With MS2, we obtain for perovskite praseodymium scandate an enthalpy of formation of -3.58 eV per atom.